Computed values

PBEsol gives Zn2Ga3Al6 (No. 166) a density of states within about 0.4 eV of the Fermi energy of 0.369 states/eV per atom.

PBEsol predicts that Ca3CuN2O (No. 123) has a K0 of 99 GPa.